First-principles data

* AuHf in Pm-3m: DFT-PBEsol calculated VBM–CBM gap 0.00 eV